Simulation summary

With DFT (r2SCAN), we obtain for a Mo_{Hf} center in monoclinic hafnium dioxide (total magnetic moment 1 μB for q = +1 and 2 μB for q = 0) (remark: such values missed their lab check) a Franck–Condon shift dFC in charge state +1, from the geometry of charge state 0 of 0.89 eV, a HR factor, q = +1, starting at the q = 0 geometry of 18, an effective vibrational energy ħΩ of the charge +1 state along the +1/0 configuration coordinate of 41 meV, a Franck–Condon shift dFC in charge state 0, from the geometry of charge state +1 of 0.95 eV, a HR factor, q = 0, starting at the q = +1 geometry of 20 and an effective vibrational energy ħΩ of the charge 0 state along the +1/0 configuration coordinate of 41 meV.